Computed values

amorphous Si$_{36}$F$_{8}$O$_{68}$ representing fluorosilicate glass (SiOF) with 7 at.% F, reaction Si-F + HBr → Si-Br + HF of one molecule with one Si-F bond, at one typical bond of length 1.58 Å, where the Si under attack is bound to F at 1.58 Å and three O at 1.60, 1.62 and 1.62 Å, and the departing F to 1 Si
functional: rev-vdW-DF2 on r2SCAN+rVV10 geometries
remark: the same calculation in r2SCAN+rVV10 missed its lab check on reaction energies; the glass is a bond-switching model
E(reacted glass) + E(gas-phase by-product) − E(pristine glass) − E(gas-phase reactant): 0.68 eV

1,3-dimethylimidazol-2-ylidene adsorbed on bare W(110), not dissociated, surface concentration 0.88E14 cm-2
functional: r2SCAN+rVV10
net QTAIM charge of the adsorbate: -1.21 e
work function change upon adsorption: -1.36 eV

O-deficient orthorhombic Pca2_1 HfO$_{2}$ with uncompensated vacancies on 1.56% of the O sites, (111) film at 0% biaxial strain, Hf32O63 cell, uniform polarization reversal with the polar and spacer layers swapping roles
functional: HSE06 on r2SCAN+rVV10 geometries
remark: not checked against measurements; may be too low, as this method's own top may lie elsewhere; another path to the same state is lower
polarisation switching barrier: 63.0 meV per formula unit

bond scission of adsorbed BBB that gives B2* and B* on molybdenum (110)
functional: optB88-vdW//rev-vdW-DF2
remark: the same calculation in rev-vdW-DF2 missed its lab check; a much lower path may exist
activation energy from the adsorbed reactant: 1.27 eV

gas-phase dissociative electron attachment e⁻ + GaMe2Cl → GaMe2 + Cl⁻
functional: PBE0-D3(BJ)//ωB97X-D3(BJ)
remark: not checked against measurements
thermochemical threshold at 0 K: 1.14 eV

B20 PtAl (P2$_{1}$3, no. 198)
functional: r2SCAN + Boltzmann transport with electron-phonon scattering
remark: this method missed its lab check on Hall coefficients for a constant mean free path; may not be converged
ordinary Hall coefficient R$_{0}$ in the weak-field limit at 295 K (negative for electron-like carriers): 1.22 ×10⁻¹⁰ m³/C
lattice-scattering-limited Hall mobility at 295 K: 5.4 cm² V⁻¹ s⁻¹

Li/Zr co-substituted wurtzite GaN with cation-site fractions of 2.08% Li and 4.17% Zr, no applied stress, one quasirandom Ga$_{45}$Zr$_{2}$LiN$_{48}$ supercell, lowest-energy route found for polarity inversion of 48 f.u., path unconstrained
functional: r2SCAN+rVV10
remark: not checked against measurements
polarisation switching barrier: 110.1 meV per formula unit

a-In–Ga–Zn–O with cation ratio In:Ga:Zn = 3:1:1, O atom (bonded to 3 In and 1 Zn; 2.93 Å from the defect) at an O vacancy holding one H (charge -1; as H on metal; the missing O was bonded to 2 In and 1 Ga; nearest metals Ga at 1.9 Å, In at 2.2 Å, In at 2.5 Å, In at 3.5 Å and In at 3.7 Å)
functional: HSE06 on r2SCAN geometries
remark: such values missed their lab check; a learned potential made the glass; it may ionize in a larger cell; metals trap two of the electrons, and in HSE06 such forms are almost never as stable as charge +1
electric quadrupole coupling constant C_Q of the O-17 nucleus: 3.52 MHz

gaseous MgCl(OMe), name: chloro(methoxo)magnesium
functional: ωB97M-V//ωB97X-D3(BJ)
energy of the relaxed cation relative to the cation at the neutral geometry: -0.40 eV
anion relaxation energy (E$_{relaxed}$ − E$_{neutral}$ geometry): -0.42 eV

Y_Hf–V_O pair at the 180° (110) DW in polar o-phase Hf$_{0.5}$Zr$_{0.5}$O$_{2}$ (Pca2_1), tetragonal pattern inverted, polar layers in registry, alternating-layer cation order along c, q = +1, defect sites (0, 0, 0) and (0.25, -0.25, -0.25) in the nonpolar reference cell, 3-coordinate O site, 1 complex per 74 Å² of DW
functional: r2SCAN+rVV10
remark: the defect changes its form as the wall passes
shortest yttrium bond at the most stable domain-wall position: 2.15 Å
Bader charge of Y at its most stable site at the domain wall: 2.24 e
minimum bond length at Y in the domain where the defect is lowest in energy: 2.13 Å
net atomic charge of Y from Bader analysis, preferred domain: 2.23 e

the reaction CO2* → CO* + O* on Ru(10-15)
functional: RPBE//rev-vdW-DF2
activation energy from the adsorbed reactant: 0.56 eV
TS energy vs. gas-phase reactant: 0.37 eV

defect pyrochlore phase of CaTiO$_{3}$, I$\bar{4}$2d structure at its equilibrium lattice parameters
functional: HSE06 on r2SCAN+rVV10 geometries
remark: not checked against measurements; the defect-pyrochlore cell's phonons weren't tested
calculated band-gap energy: 1.18 eV